Calculated properties

Crystal & Method & Result \\
\hline
P63/mmc Mg(0001) on P-31c Ti3O(0001), fit 2 & r²SCAN+rVV10 & work of separation 2.54 J/m²; shortest distance across 2.79 Å; contact potential -0.834 eV \\
film of tetragonal ZnF$_{2}$(100) on TiO$_{2}$(101) (I4$_{1}$/amd) & r²SCAN+rVV10 & work of separation 0.872 J/m²; shortest distance across 1.88 Å; interface dipole 0.138 eV \\
film of hexagonal Mg(10-10) on trigonal ZrTe$_{2}$(0001) & r²SCAN+rVV10 & work of separation 0.779 J/m²; shortest distance across 2.77 Å; contact potential -1.29 eV \\
Fm-3m ThO2(111) on P-3m1 La2O3(0001) & r²SCAN+rVV10 & work of separation 2.10 J/m²; shortest distance across 2.39 Å; interface dipole 0.771 eV \\